DFT results

| Compound | Symmetry | Case | Theory | Remark | Result |
|---|---|---|---|---|---|
| amorphous In-Zn oxide (In:Zn = 2:1) | - | O atom (neighbours In at 2.12 Å (which has 5 O), In at 2.13 Å (3 O), Zn at 2.19 Å (5 O), In at 2.23 Å (6 O); 2.92 Å from the defect) at an O vacancy holding one H (charge 0; as H on metal; the missing O was bonded to 3 In; nearest metals In at 1.7 Å, Zn at 2.4 Å, In at 2.5 Å, Zn at 2.5 Å and Zn at 3.2 Å) | HSE06 on r2SCAN geometries | a learned potential made the glass; the structure isn't a minimum in HSE06; it may ionize in a larger cell; this form is never the stable one in HSE06 | spin-up minus spin-down s-electron count in the atomic PAW sphere 0.003 electrons; on-site p spin magnetisation within the PAW radius 0.034 electrons |
| H-terminated Si(110) except at the reaction site | - | reaction GeH4(g) → GeH3* + H* (dissociative adsorption; GeH3 goes to the Si atom and H to the Ge atom) at two bonded surface atoms (bare Si and bare Ge), slab model with a 1.25 nm² lateral cell | transition-state theory on rev-vdW-DF2//r2SCAN+rVV10 | r2SCAN+rVV10 missed its lab check on barriers; a lower path may exist; one fragment hasn't reached its own site | common logarithm of the rate constant in s⁻¹ for the adsorbed reactant to cross the barrier at 800 °C 9.9 |
| InGaZnO₄ with an amorphous structure | - | O atom (bonded to 2 Ga and 1 Zn; 2.83 Å from the defect) at interstitial H (charge -1; as H on metal; nearest metals Zn at 1.6 Å, In at 2.1 Å, Zn at 2.8 Å, In at 3.0 Å and Ga at 3.3 Å) | r2SCAN | such values missed their lab check; a learned potential made the glass; usually not the lowest form at this charge | ¹⁷O NMR quadrupolar coupling parameter C_Q -3.46 MHz; η (EFG) 0.78 |
| Ga₂O₃ with an amorphous structure | - | Ga atom (neighbours O at 1.80, 1.83, 1.85 and 1.86 Å; nearest metal Ga at 2.99 Å; 3.25 Å from the defect) at an O vacancy (charge +1; the missing O was bonded to 3 Ga; nearest metals Ga at 1.9 Å, Ga at 2.2 Å, Ga at 2.3 Å, Ga at 3.3 Å and Ga at 3.4 Å) | r2SCAN | a learned potential made the glass; this form is never the stable one in HSE06 | spin-up minus spin-down s-electron count in the atomic PAW sphere -0.001 electrons; on-site p spin magnetisation within the PAW radius -0.001 electrons; atomic d spin population ρ_d within the PAW radius 0.000 electrons |
| monoclinic HfO2 | P21/c | vanadium (V, which isn't a vacancy) on Hf's site, charge +1, atom: O with 1 V at 1.76 Å and 2 Hf at 2.23 to 2.27 Å, 1.8 Å from the defect | HSE06 ΔSCF on r2SCAN geometries | such values missed their lab check | ΔE_B(O 1s) relative to the same site in the perfect lattice 1.01 eV; O 1s XPS chemical shift vs. the mean of all oxygen sites in the defect-free crystal 0.75 eV |
| conversion of Ti(CH₃C(CH₂)CH₃)F₃* to TiF₃* plus CH₃C(CH₂)CH₃* on the Al₃Ti(110) slab terminated by aluminum | - | - | harmonic transition-state theory on rev-vdW-DF2 | this method missed its lab check on barriers; no saddle was found on the path | lg(k_fwd/s⁻¹) at 200 °C 8.4; lg(k_fwd/s⁻¹) at 300 °C 9.9; lg(k_fwd/s⁻¹) at 400 °C 10.9; log10 of the reverse rate constant in s⁻¹ at 300 °C, per site at unit coverages 11.7 |
| β-Si3N4(0001) with 6.0 OH and 6.0 NH per nm² | - | reaction OH* + aniline → NHPh* + H2O, 1.50 nm² cell, gas at 10 Pa | transition-state theory on optB88-vdW//r2SCAN+rVV10 | not checked against measurements; the slab has a lower form | Arrhenius activation energy for desorption of the gaseous product at 250 °C 0.41 eV; decadic logarithm of the rate constant for release of the gaseous product from the surface in s⁻¹ at 250 °C 11.3 |
| Ge-substituted rutile TiO₂ (1 Ge_Ti per 8-f.u. cell) | - | C2/m, cell relaxed at zero pressure | LDA | not checked against measurements | calculated band-gap energy 1.80 eV |
| In-Zn-O in the amorphous phase (In:Zn at. ratio 1:2) | - | O vacancy (charge +1; the missing O was bonded to 2 In and 2 Zn; nearest metals In at 2.0 Å, Zn at 2.1 Å, In at 2.2 Å, Zn at 2.9 Å and Zn at 3.5 Å) | HSE06 on r2SCAN geometries | not checked against measurements; a learned potential made the glass; it may ionize in a larger cell; this form is never the stable one in HSE06 | rms EPR linewidth ΔB_rms (whole pattern, In, Ga and H hyperfine structure) 173.3 mT; overall ESR hyperfine broadening from In, Ga and H nuclei (standard deviation σ, single dominant nucleus excluded) 107.9 mT; spin PR (fraction of the ~160-atom supercell) 0.100 |
| dissociation step *Al(C₂H₅)₃ → *Al(C₂H₅)₂ + *C₂H₅ on the (110) facet of RhAl terminated by both Al and Rh | - | - | harmonic transition-state theory on optB88-vdW//rev-vdW-DF2 | the same calculation in rev-vdW-DF2 missed its lab check on barriers | lg(k_fwd/s⁻¹) at 200 °C 9.5; lg(k_fwd/s⁻¹) at 300 °C 10.0; lg(k_fwd/s⁻¹) at 400 °C 10.4; log10 of the reverse rate constant in s⁻¹ at 300 °C, per site at unit coverages 8.7; log10 of the fraction of gas-phase collisions with the surface that lead to reaction at 300 °C 0.0 |
| sublimation 1/2 Al2(C7H17N2)2H4(s) → AlC7H19N2(g) (C7H17N2 has SMILES CN(C)CC(C)(C)C[NH-]) | - | molecular crystal, SG P21/c, 2 f.u./primitive cell, hypothetical packing modeled on the Ga analog | PBE0-D4//rev-vdW-DF2 | the same calculation in rev-vdW-DF2 missed its lab check on differences between like compounds | static energy of sublimation ΔE_sub, phonons and molecular vibrations excluded 112.9 kJ/mol; Δ_subH at 298 K (approximated by static Δ_subE − 2RT) 108.0 kJ/mol |
| aluminium | Fm3̄m | uniaxial strain ⊥ (111), zero transverse strain | r2SCAN | past the first instability in r2SCAN | volumetric strain at a tensile strain of 18% 18.0 %; volumetric strain at a tensile strain of 21% 21.0 %; volumetric strain at a tensile strain of 24% 24.0 %; volumetric strain at a tensile strain of 27% 27.0 % |
| amorphous In2O3 | - | O atom (bonded to 4 In at 2.09 to 2.25 Å), defect-free, quenched sample 4 | r2SCAN | such values missed their lab check; a learned potential made the glass | ¹⁷O NMR quadrupolar coupling parameter C_Q -2.58 MHz; η (EFG) 0.83 |
| (111)-oriented FCC Cu surface with one O atom adsorbed at the same site in every primitive surface cell | - | single primitive cell in the surface plane, no lateral supercell | r2SCAN + Boltzmann transport | this method missed its lab check; the layer's order was imposed; the layer has no moiré or disorder to scatter from | surface diffuseness 1 − p (0 = fully specular) 0.198; one surface's contribution to (ρ − ρ_0)d in a thick film 2.31 μΩ cm nm |
| VSi2 | P6222 | - | PBEsol | not checked against measurements | Schottky disorder energy per formula unit, well-separated vacancies 6.53 eV; antisite defect pair formation energy in the dilute limit, without binding energy 5.35 eV; formation energy of an V Frenkel pair (isolated vacancy and interstitial) 7.69 eV; formation energy of an Si Frenkel pair (isolated vacancy and interstitial) 6.86 eV |
| clean Ru(0001) surface | - | full inhibitor layer of (dimethylamino)dimethyl(3,3,3-trifluoropropyl)silane (bound by SiMe2(C2H4CF3)(NMe2) → SiC7H15NF3* + ½ H2), 1.57 nm² periodic slab, molecular surface concentration 1.9 nm⁻² | r2SCAN+rVV10 | - | work function 3.65 eV |